Calculated properties

harmonic transition-state theory on RPBE//rev-vdW-DF2 run on the reaction Rh(CH2CHCH2)3* → Rh(CH2CHCH2)2* + CH2CHCH2* on Si-terminated MnP-type RhSi(011) (axes b < a < c) (remark: no saddle, and the path may rise further) finished: log10 of the rate constant of the forward reaction in s⁻¹ at 200 °C = 10.9, log10 of the rate constant of the forward reaction in s⁻¹ at 300 °C = 11.2, log10 of the rate constant of the forward reaction in s⁻¹ at 400 °C = 11.5, log10 of the reverse reaction rate per site in s⁻¹ at unit coverages and 300 °C = -2.1, log10 γ at 300 °C, γ = reaction probability per gas-surface collision = -5.4
harmonic transition-state theory on RPBE//rev-vdW-DF2 run on OOH(ads) → O2(ads) + H(ads) on the Rh(111) surface (remark: a bond is so stretched that an adsorbate may be little more than its pieces; the barrier may be far too high, as the path may not begin at the reactant's lowest pose; only an estimate, as no saddle converged) finished: log10 of the rate constant of the forward reaction in s⁻¹ at 200 °C = 6.4, log10 of the rate constant of the forward reaction in s⁻¹ at 300 °C = 7.2, log10 of the rate constant of the forward reaction in s⁻¹ at 400 °C = 7.8
harmonic transition-state theory on RPBE//rev-vdW-DF2 run on reaction Si(CH3)3(N(C(CH3)(NCH(CH3)2))(CH(CH3)2))* → Si(CH3)2(N(C(CH3)(NCH(CH3)2))(CH(CH3)2))* + CH3* on Cu(111) (remark: the surface itself rearranges; the reactant is unbound in this method, so this means little) finished: log10 of the rate constant of the forward reaction in s⁻¹ at 200 °C = -18.8, log10 of the rate constant of the forward reaction in s⁻¹ at 300 °C = -13.6, log10 of the rate constant of the forward reaction in s⁻¹ at 400 °C = -10.0
harmonic transition-state theory on RPBE//rev-vdW-DF2 run on CH3C(C)CH2(ads) → CH3C(C)CH(ads) + H(ads) on the Ru(0001) surface finished: log10 of the rate constant of the forward reaction in s⁻¹ at 200 °C = 10.4, log10 of the rate constant of the forward reaction in s⁻¹ at 300 °C = 10.9, log10 of the rate constant of the forward reaction in s⁻¹ at 400 °C = 11.2, log10 of the reverse reaction rate per site in s⁻¹ at unit coverages and 300 °C = 8.0
harmonic transition-state theory on rev-vdW-DF2 run on decomposition of adsorbed CNH to adsorbed NH and adsorbed atomic carbon on Si-terminated NiSi2(111) (remark: this method missed its lab check on barriers; the surface itself rearranges) finished: log10 of the rate constant of the forward reaction in s⁻¹ at 200 °C = -5.2, log10 of the rate constant of the forward reaction in s⁻¹ at 300 °C = -2.0, log10 of the rate constant of the forward reaction in s⁻¹ at 400 °C = 0.2
harmonic transition-state theory on rev-vdW-DF2 run on AlH(N(CH3)2)* → AlH* + N(CH3)2* on the W(110) surface (remark: this method missed its lab check on barriers) finished: log10 of the rate constant of the forward reaction in s⁻¹ at 200 °C = 6.9, log10 of the rate constant of the forward reaction in s⁻¹ at 300 °C = 8.1, log10 of the rate constant of the forward reaction in s⁻¹ at 400 °C = 8.9, log10 of the reverse reaction rate per site in s⁻¹ at unit coverages and 300 °C = 7.1
harmonic transition-state theory on rev-vdW-DF2 run on reaction Al(N(CH3)2)(iPr-amd)* → Al(iPr-amd)* + N(CH3)2* on Al/Ni-terminated NiAl(110), iPr-amd: N,N'-diisopropylacetamidinate (remark: this method missed its lab check on barriers; the saddle has no imaginary mode on a rigid slab; the saddle is mainly another motion than the bond's breaking) finished: log10 of the rate constant of the forward reaction in s⁻¹ at 200 °C = 2.8, log10 of the rate constant of the forward reaction in s⁻¹ at 300 °C = 4.6, log10 of the rate constant of the forward reaction in s⁻¹ at 400 °C = 5.9, log10 of the reverse reaction rate per site in s⁻¹ at unit coverages and 300 °C = 9.1
harmonic transition-state theory on r2SCAN+rVV10//rev-vdW-DF2 run on the reaction Al(C2H5)2(dmap)* → Al(C2H5)(dmap)* + C2H5* on Al-terminated θ-CuAl2(001), dmap: 1-dimethylamino-2-propoxide (remark: the same calculation in rev-vdW-DF2 missed its lab check on barriers; the barrier may be far too high, as the path may not begin at the reactant's lowest pose) finished: log10 of the rate constant of the forward reaction in s⁻¹ at 200 °C = 1.5, log10 of the rate constant of the forward reaction in s⁻¹ at 300 °C = 3.5, log10 of the rate constant of the forward reaction in s⁻¹ at 400 °C = 5.0, log10 of the reverse reaction rate per site in s⁻¹ at unit coverages and 300 °C = 2.3, log10 γ at 300 °C, γ = reaction probability per gas-surface collision = 0.0
harmonic transition-state theory on optB88-vdW//rev-vdW-DF2 run on elementary step Al(CH3)2F* + * → Al(CH3)2* + F* on RuAl(100) with Al termination (remark: the same calculation in rev-vdW-DF2 missed its lab check on barriers) finished: log10 of the rate constant of the forward reaction in s⁻¹ at 200 °C = 3.1, log10 of the rate constant of the forward reaction in s⁻¹ at 300 °C = 4.9, log10 of the rate constant of the forward reaction in s⁻¹ at 400 °C = 6.2, log10 of the reverse reaction rate per site in s⁻¹ at unit coverages and 300 °C = 10.6, log10 γ at 300 °C, γ = reaction probability per gas-surface collision = 0.0
harmonic transition-state theory on r2SCAN+rVV10//rev-vdW-DF2 run on adsorbed Si3H8 + adsorbed F → adsorbed SiH3SiH2SiH2 + adsorbed HF on Si-terminated tetragonal MoSi2(112) (remark: the same calculation in rev-vdW-DF2 missed its lab check on barriers) finished: log10 of the site-normalized forward rate constant in s⁻¹ at unit coverages, 200 °C = -8.9, log10 of the site-normalized forward rate constant in s⁻¹ at unit coverages, 300 °C = -5.3, log10 of the site-normalized forward rate constant in s⁻¹ at unit coverages, 400 °C = -2.7, log10 of the reverse reaction rate per site in s⁻¹ at unit coverages and 300 °C = 2.0
harmonic transition-state theory on optB88-vdW//rev-vdW-DF2 run on the reaction cyclo[CH2CH2CH2CH2CHCH]* → cyclo[CH2CH2CH2CHCHCH]* + H* on Mo(111) (remark: the same calculation in rev-vdW-DF2 missed its lab check on barriers) finished: log10 of the rate constant of the forward reaction in s⁻¹ at 200 °C = 10.8, log10 of the rate constant of the forward reaction in s⁻¹ at 300 °C = 11.3, log10 of the rate constant of the forward reaction in s⁻¹ at 400 °C = 11.6, log10 of the reverse reaction rate per site in s⁻¹ at unit coverages and 300 °C = 7.1, log10 γ at 300 °C, γ = reaction probability per gas-surface collision = 0.0
harmonic transition-state theory on RPBE//rev-vdW-DF2 run on the reaction chain-C6* → CCCCC* + C* on Al/Rh-terminated RhAl(110), chain-C6: a chain of bare carbon atoms finished: log10 of the rate constant of the forward reaction in s⁻¹ at 200 °C = -12.9, log10 of the rate constant of the forward reaction in s⁻¹ at 300 °C = -8.5, log10 of the rate constant of the forward reaction in s⁻¹ at 400 °C = -5.4, log10 of the reverse reaction rate per site in s⁻¹ at unit coverages and 300 °C = 4.5
harmonic transition-state theory on rev-vdW-DF2 run on transfer of one chlorine atom from adsorbed Mo(NH)Cl2 to the Mo/N-terminated β-Mo2N(001) surface to leave adsorbed Mo(NH)Cl (remark: this method missed its lab check on barriers) finished: log10 of the rate constant of the forward reaction in s⁻¹ at 200 °C = 12.4, log10 of the rate constant of the forward reaction in s⁻¹ at 300 °C = 12.4, log10 of the rate constant of the forward reaction in s⁻¹ at 400 °C = 12.4, log10 of the reverse reaction rate per site in s⁻¹ at unit coverages and 300 °C = 9.0
harmonic transition-state theory on r2SCAN+rVV10//rev-vdW-DF2 run on decomposition of adsorbed SiH2CH2CHCH2 to adsorbed CH2CHCH2 and adsorbed SiH2 on Co/Si-terminated CoSi(100) (remark: the same calculation in rev-vdW-DF2 missed its lab check on barriers; the slab's lower magnetic state isn't used) finished: log10 of the rate constant of the forward reaction in s⁻¹ at 200 °C = 2.8, log10 of the rate constant of the forward reaction in s⁻¹ at 300 °C = 4.5, log10 of the rate constant of the forward reaction in s⁻¹ at 400 °C = 5.7, log10 of the reverse reaction rate per site in s⁻¹ at unit coverages and 300 °C = 6.5
harmonic transition-state theory on optB88-vdW//rev-vdW-DF2 run on the reaction SiHCl* → SiCl* + H* on Ni(111) (remark: the same calculation in rev-vdW-DF2 missed its lab check on barriers; the saddle is mainly another motion than the bond's breaking) finished: log10 of the rate constant of the forward reaction in s⁻¹ at 200 °C = 11.6, log10 of the rate constant of the forward reaction in s⁻¹ at 300 °C = 11.7, log10 of the rate constant of the forward reaction in s⁻¹ at 400 °C = 11.8, log10 of the reverse reaction rate per site in s⁻¹ at unit coverages and 300 °C = 6.5
harmonic transition-state theory on optB88-vdW//rev-vdW-DF2 run on decomposition of adsorbed CH2NH to adsorbed CH2 and adsorbed NH on N/Ti-terminated TiN(100) (remark: the same calculation in rev-vdW-DF2 missed its lab check on barriers; the barrier may be too low, as DFT didn't follow the whole path) finished: log10 of the rate constant of the forward reaction in s⁻¹ at 200 °C = -3.4, log10 of the rate constant of the forward reaction in s⁻¹ at 300 °C = -0.5, log10 of the rate constant of the forward reaction in s⁻¹ at 400 °C = 1.6, log10 of the reverse reaction rate per site in s⁻¹ at unit coverages and 300 °C = 8.7, log10 γ at 300 °C, γ = reaction probability per gas-surface collision = -7.7